DFT results

Crystal	Space group	Case	Method	Result
hafnium titanium vanadium oxide Hf₂TiVO₈	Cm	-	PBE+U	maximum local spin moment 1.060 μ_B
magnesium iron gallium oxide MgFeGa₄O₈	F4̄3m	at 9 GPa	DFT-LDA	maximum local spin moment 3.403 μ_B
VS2	-	sheet	DFT (PBE)	maximum local spin moment 1.157 μ_B
lanthanum manganese carbide La₂Mn₁₇C₂	C2/m	-	DFT (PBE)	maximum local spin moment 2.730 μ_B
Rb2MnF6	Fm-3m	-	LDA+U	maximum local spin moment 2.899 μ_B
MgVPCl	P4/mmm	on the lattice of MgVPBr	DFT (PBE)	maximum local spin moment 2.522 μ_B
CsMn₃As₅O₁₉	Cm	-	r2SCAN meta-GGA	maximum local spin moment 2.910 μ_B
HCrO2	I4/m	-	r²SCAN+rVV10	maximum local spin moment 2.900 μ_B
VCuBr₂F	P2/m	-	HSEsol	maximum local spin moment 2.676 μ_B
lithium chromium fluoride LiCrF₅	P2₁/c	-	PBE+U	maximum local spin moment 2.010 μ_B
CeCu₂SiGe	I4mm	-	DFT (PBEsol)	maximum local spin moment 0.224 μ_B
cadmium zinc manganese oxide CdZnMn₄O₈	F222	-1.5% biaxial strain in the (001) plane	DFT (PBEsol)	maximum local spin moment 3.032 μ_B; E_strained − E_unstrained 3.105 meV per atom; average in-plane normal stress (+ tensile, − compressive) -2.754 GPa